Computed values

RPBE//r2SCAN+rVV10 predicts that the reaction Ge-O-H* + TiCl4 → Ge-O-TiCl3* + HCl (next cycle's ligand exchange; following O-H* + GeCl4 → O-GeCl3* + HCl and then O-GeCl3* + H2O → O-GeCl2(OH)* + HCl and then O-GeCl2(OH)* + H2O → O-GeCl(OH)2* + HCl and then O-GeCl(OH)2* + H2O → O-Ge(OH)3* + HCl; the grafted Ge is bonded to one O of the surface) on low-cristobalite SiO2(101) carrying 4.9 single (Q³) SiOH groups per 100 Å² (simulation box cross-sectional area: 1.63 nm2) (remark: not checked against measurements) has a pre-reaction adsorption energy (negative = energetically favorable) of 0.35 eV, a reaction energy from separated reactants to separated products of 0.33 eV, a net energy change for adsorption plus surface reaction, starting from separated reactants and excluding product desorption of 0.11 eV and an E_des of the gas-phase product of 0.22 eV.
HSE06-D3(BJ)//r2SCAN+rVV10 gives the reaction Si-H* + LaCp3 → Si-La(C5H5)2* + CpH (ligand exchange on a hydrogen-ended surface) on Si(100)-(2×1), with one H on each dimer atom (1.18 nm² cell) (remark: not checked against measurements) a pre-reaction adsorption energy (negative = energetically favorable) of -0.94 eV, a reaction energy from separated reactants to separated products of 0.75 eV, an E_rxn at the preferred site among those considered (non-interacting reactants to non-interacting products) of 0.45 eV, a net energy change for adsorption plus surface reaction, starting from separated reactants and excluding product desorption of 0.08 eV and an E_des of the gas-phase product of 0.67 eV.
HSE06-D3(BJ)//r2SCAN+rVV10 with a ωB97M-V cluster correction predicts that the etch step (*N)SiF3 + CH3F(g) → *N(CH3) + SiF4(g) (CH3F breaking the last Si-N back bond; once the site has reacted with 2 HF) on β-Si3N4(0001) slab covered with 6.0 F/nm² and 6.0 NH/nm² (simulation box with 1.50 nm² in-plane area) (remark: not checked against measurements) has an energy of adsorption before reaction (negative = favourable) of -0.36 eV, a reaction energy from separated reactants to separated products of -0.71 eV, an energy of reaction from infinitely separated reactants to surface-bound products prior to desorption of -1.03 eV and a desorption energy E_des of the volatile product of 0.32 eV.